Calculated properties

* InGaSe2, In_Ga^{0} center in a sheet, supercell of 32 atoms: PBE0@PBE ionization potential 6.69 eV
* Ge6SiC [P3m1], (11-20) surface, 9.6 Å film: PBE ionization potential 4.41 eV
* GaN, (10-10) slab, around 8 angstroms thick, outermost gallium swapped out for aluminum: PBE0@PBE ionization potential 6.71 eV
* HfTiO4 [P2_1, monoclinic], (0 0 1) face, thickness t = 10.1 Å: MS2 ionization potential 4.55 eV
* Mo2S3Se [C2/m], sheet, 1 layer: PBE+D3(BJ) (remark: doubtful) ionization potential 5.50 eV
* stishovite (SiO2) [P42/mnm], (001) surface, 5.4 Å film: PBEsol ionization potential 7.98 eV [lab value: SiO2 (amorphous): ionisation energy = 9.4 eV]
* MoSeTe [P3m1], sheet, 2 layers: rev-vdW-DF2 ionization potential 4.42 eV
* InAlN2, (010) slab, film thickness ~12 Å, plane indexed on the ordered lattice, Ga replacing the outermost In atoms: PBE ionization potential 5.50 eV